r2SCAN predicts that the (110) surface of Ti3Zn2O (P4132) has a specific surface energy of 2.0 J m⁻².
HSE06 predicts that NiTa2O6 (P42/mnm) has a calculated VBM–CBM gap of 4.4 eV.
r2SCAN predicts that As4S (Pmma) has an E_f of 0.0 eV per atom.
Measurements on HfNiSn (F-43m) find a band gap of 0.22 eV (half-Heusler, approximate, undoped). HSE06+D3 gives half-Heusler HfNiSn (F-43m) a calculated VBM–CBM gap of 0.5 eV.
the RPA on the spins' coupling (on r²SCAN+U's orbitals) predicts that Mn5(TeO3)4Cl2 (P21/c) has a RPA energy gain of ferromagnetic over antiparallel alignment of -13 meV per magnetic atom.
r²SCAN+rVV10 predicts that Ca4N2S (Pnma) has an E_f of -1.5 eV per atom.
r2SCAN gives SmEuIr4 (F-43m) (remark: 4f moments left out) a net magnetic moment μ of 1.0 Bohr magnetons per atom.
the RPA on formation and cohesion (on r²SCAN's orbitals) predicts that ScRuGe (P-62m) has a RPA cohesive energy of 5.62 eV per atom and a compound formation energy from RPA total energies of -0.826 eV per atom.
r²SCAN+rVV10 gives ordered Mg0.5Cd0.5Te0.25Se0.75 (C2) a K0 of 49 GPa.
HSE06 gives Cd5OS4 (I-4m2) a calculated VBM–CBM gap of 1.8 eV.
Experimentally, Se0.5Te0.5 (alloy, P3121) has an optical gap of 0.75 eV (approximate, nominal composition, optical absorption). HSE06 gives TeSe (P1) a calculated min. direct gap of 1.09 eV.
r2SCAN gives NdTh (R-3m) a mean atomic volume of 33 A^3/atom.